Computed values

TaNb₂P₃ (I4/mmm, #139), at 4 GPa by DFT-PBEsol => volume change -2.117 %
Pb₂TiSnO₆ (P4/mmm, #123), at 10 GPa by DFT-PBE => volume change -5.420 %
Ba₂CuSe₃ (P-6, #174), at 4.5 GPa by DFT-r2SCAN => volume change -12.71 %
Hg₂AsF (R3m, #160), at 2 GPa by DFT-PBE => volume change -8.242 %
PbBi₅ (P-62m, #189), at 4.5 GPa by DFT-PBEsol => volume change -6.451 %
Ti2Si3C5 (P3m1), at 8 GPa by DFT-r2SCAN => volume change -3.713 %
Al₄ZrC₄ (P-3m1, #164), at 4 GPa by DFT-r2SCAN => volume change -2.058 %
CaFe₂S₄ (I4₁/amd, #141), at 3 GPa by DFT-PBE => volume change -6.212 %
CoAg2Al (P3m1), at 15 GPa by DFT-PBEsol => volume change -8.825 %
AgCu2Sn (R-3m), at 1.5 GPa by DFT-r2SCAN => volume change -1.314 %
PtTe2 (P-3m1), at 4.5 GPa by PBE+D3(BJ) => volume change -5.192 %
CaAl₂SnO₆ (R32, #155), at 5 GPa by DFT-r2SCAN => volume change -2.530 %
MgCu3S4 (P4mm), at 12 GPa by DFT-PBE => volume change -19.71 %
AlBNP (P-6m2, #187), at 2 GPa by PBE+D3(BJ) => volume change -6.579 %
Pb₃P₂As₄Cl₄ (P3m1, #156), at 4 GPa by rev-vdW-DF2 => volume change -12.21 %
AlB2-type MgB2 (P6/mmm), at 3 GPa by DFT-PBE => volume change -1.979 %
Hf₂Ag (I4/mmm, #139), at 6 GPa by DFT-PBEsol => volume change -4.259 %
InCu₃O₂ (R-3m, #166), at 10 GPa by DFT-PBEsol => volume change -11.76 %
AlBN₂ (P-3m1, #164), at 1 GPa by PBE+D3(BJ) => volume change -3.620 %
SnMgTe₂ (P-6m2, #187), at 1 GPa by rev-vdW-DF2 => volume change -4.657 %
NiCoIn (P63/mmc), at 4 GPa by DFT-PBE => volume change -2.780 %
BaSrTi2O6 (P4/mmm), at 6 GPa by DFT-PBE => volume change -3.318 %
Sn₂PtSe₆ (P-3m1, #164), at 6 GPa by PBE+D3(BJ) => volume change -10.00 %
La₂ScAlO₆ (P4/mmm, #123), at 4 GPa by DFT-r2SCAN => volume change -2.021 %
ReWS2Se2 (P3m1), at 3 GPa by PBE+D3(BJ) => volume change -4.579 %
ZnO (P4₂/mnm, #136), at 1.5 GPa by DFT-PBEsol => volume change -1.150 %
W2Sn2S3Se5 (P3m1), at 8 GPa by PBE+D3(BJ) => volume change -11.04 %
ellisite (Tl₃AsS₃), at 4 GPa by DFT-r2SCAN => volume change -12.00 %
10H-ZnS, at 1.5 GPa by DFT-PBE => volume change -2.043 %
YNbO₄ (P-4m2, #115), at 6 GPa by DFT-PBEsol => volume change -3.097 %
ZnZrH₆ (R-3m, #166), at 10 GPa by DFT-PBEsol => volume change -7.789 %
SnO₂ (P3₂21, #154), at 8 GPa by DFT-PBE => volume change -27.76 %